Task: estimate the r²SCAN+rVV10//rev-vdW-DF2 result for H2* → 2 H* on Si-precovered Mo(321) (16.2 Si/nm²) (1.11 nm² cell) (remark: not checked against measurements).
Answer: reaction energy (each species adsorbed separately) -0.53 eV